Calculated properties

An In atom (with a share of the trapped electrons; neighbours O at 2.20, 2.21, 2.23, 2.25 and 2.25 Å; nearest metal In at 2.78 Å; 2.31 Å from the defect) at interstitial H (charge -1; as a hydroxyl; nearest metals Zn at 2.2 Å, In at 2.3 Å, In at 2.6 Å, In at 2.8 Å and In at 3.4 Å) in a-InZnO (In:Zn = 5:1) was studied in HSE06 ΔSCF on r2SCAN geometries (remark: not checked against measurements; a learned potential made the glass; it may ionize in a larger cell; metals trap two of the electrons, and in HSE06 such forms are almost never as stable as charge +1; without the cell's charged background, about 0.2 eV higher per unit of positive charge), where its core-level In 3d binding-energy shift (relative to its element's mean in the defect-free film) equals -0.48 eV.
An In atom (neighbours O at 2.02, 2.06, 2.10, 2.16 and 2.28 Å; nearest metal Ga at 3.11 Å; 2.38 Å from the defect) at an O vacancy (charge +2; the missing O was bonded to 1 In and 2 Ga; nearest metals In at 2.4 Å, Ga at 2.5 Å, Ga at 2.6 Å, Ga at 2.8 Å and Ga at 3.2 Å) in a-InGaO (In:Ga = 1:2) was studied in HSE06 ΔSCF on r2SCAN geometries (remark: not checked against measurements; a learned potential made the glass; includes a lasting rearrangement of the glass; without the cell's charged background, about 0.2 eV higher per unit of positive charge), where its core-level In 3d binding-energy shift (relative to its element's mean in the defect-free film) equals -0.15 eV.
An In atom (neighbours O at 2.18, 2.21, 2.23, 2.29 and 2.43 Å; H at 1.72 Å; nearest metal Ga at 3.04 Å; 1.72 Å from the defect) at interstitial H (charge -1; as H on metal; nearest metals In at 1.7 Å, In at 3.0 Å, Ga at 3.1 Å, Ga at 3.3 Å and Ga at 3.6 Å) in amorphous oxide with a metal composition of In:Ga:Zn = 2:3:1 was studied in HSE06 ΔSCF on r2SCAN geometries (remark: not checked against measurements; a learned potential made the glass; usually not the lowest form at this charge; without the cell's charged background, about 0.2 eV higher per unit of positive charge), where its core-level In 3d binding-energy shift (relative to its element's mean in the defect-free film) equals -0.26 eV.
An In atom (with a share of the trapped electrons; neighbours O at 2.12, 2.23, 2.25 and 2.28 Å; H at 2.03 Å; nearest metal Ga at 2.76 Å; 1.98 Å from the defect) at an O vacancy with one H 2.8 Å away (charge -1; as H on metal; the missing O was bonded to 3 In and 1 Ga; the metals nearest to the vacant site are Ga at 1.4 Å, In at 2.0 Å, In at 2.5 Å, In at 3.6 Å and Ga at 3.9 Å) in amorphous In-Ga-Zn oxide (In:Ga:Zn = 3:1:1) was studied in LAK ΔSCF on r2SCAN geometries (remark: not checked against measurements; a learned potential made the glass; metals trap two of the electrons, and in HSE06 such forms are almost never as stable as charge +1; without the cell's charged background, about 0.2 eV higher per unit of positive charge), where its core-level In 3d binding-energy shift (relative to its element's mean in the defect-free film) equals -0.22 eV.
An In atom (neighbours O at 2.04, 2.06, 2.18, 2.19 and 2.22 Å; nearest metal Zn at 3.12 Å; 2.68 Å from the defect) at interstitial H (charge +1; as a hydroxyl; nearest metals Zn at 2.5 Å, In at 2.7 Å, Zn at 2.7 Å, In at 2.8 Å and In at 3.5 Å) in amorphous In-Ga-Zn oxide (In:Ga:Zn = 2:1:2) was studied in LAK ΔSCF on r2SCAN geometries (remark: not checked against measurements; a learned potential made the glass; includes a lasting rearrangement of the glass; without the cell's charged background, about 0.2 eV higher per unit of positive charge), where its core-level In 3d binding-energy shift (relative to its element's mean in the defect-free film) equals 0.40 eV.
Within r2SCAN ΔSCF, an In atom (with a share of the trapped electrons; neighbours O at 2.15, 2.19, 2.24 and 2.24 Å; nearest metal Ga at 2.66 Å; 4.97 Å from the defect) at interstitial H (charge -1; as a hydroxyl; nearest metals Zn at 2.4 Å, Ga at 2.4 Å, In at 2.6 Å, In at 2.8 Å and Zn at 3.0 Å) in amorphous oxide with a metal composition of In:Ga:Zn = 2:1:3 (remark: not checked against measurements; a learned potential made the glass; metals trap two of the electrons, and in HSE06 such forms are almost never as stable as charge +1; without the cell's charged background, about 0.2 eV higher per unit of positive charge) is found to have a core-level In 3d binding-energy shift (relative to its element's mean in the defect-free film) of -0.30 eV.
An In atom (with a share of the trapped electrons; neighbours O at 2.15, 2.23, 2.26, 2.29 and 2.33 Å; nearest metal In at 3.05 Å; 2.22 Å from the defect) at an O vacancy holding one H (charge -1; as H on metal; the missing O was bonded to 4 In; nearest metals In at 1.9 Å, In at 2.2 Å, In at 2.4 Å, In at 2.4 Å and In at 3.4 Å) in am-In₂O₃ was studied in r2SCAN ΔSCF (remark: not checked against measurements; a learned potential made the glass; it may ionize in a larger cell; metals trap two of the electrons, and in HSE06 such forms are almost never as stable as charge +1; includes a lasting rearrangement of the glass; without the cell's charged background, about 0.2 eV higher per unit of positive charge), where its core-level In 3d binding-energy shift (relative to its element's mean in the defect-free film) equals -0.66 eV.
Within LAK ΔSCF on r2SCAN geometries, an In atom (with a share of the trapped electrons; neighbours O at 2.18, 2.19, 2.23 and 2.56 Å; nearest metal In at 2.95 Å; 1.73 Å from the defect) at an O vacancy with one H 3.5 Å away (charge -1; as H on metal; the missing O was bonded to 2 In and 1 Ga; the metals nearest to the vacant site are In at 1.7 Å, In at 1.8 Å, In at 2.1 Å, In at 3.0 Å and In at 3.6 Å) in amorphous oxide with a metal composition of In:Ga:Zn = 4:1:1 (remark: not checked against measurements; a learned potential made the glass; it may ionize in a larger cell; metals trap two of the electrons, and in HSE06 such forms are almost never as stable as charge +1; without the cell's charged background, about 0.2 eV higher per unit of positive charge) is found to have a core-level In 3d binding-energy shift (relative to its element's mean in the defect-free film) of -0.26 eV.
Within LAK ΔSCF on r2SCAN geometries, an In atom (neighbours O at 2.06, 2.13, 2.16 and 2.19 Å; H at 1.87 Å; nearest metal Ga at 3.14 Å; 1.87 Å from the defect) at interstitial H (charge -1; as H on metal; nearest metals In at 1.9 Å, In at 2.0 Å, Ga at 2.7 Å, In at 3.2 Å and In at 3.2 Å) in a-InGaO (In:Ga = 3:1) (remark: not checked against measurements; a learned potential made the glass; usually not the lowest form at this charge; includes a lasting rearrangement of the glass; without the cell's charged background, about 0.2 eV higher per unit of positive charge) is found to have a core-level In 3d binding-energy shift (relative to its element's mean in the defect-free film) of 0.05 eV.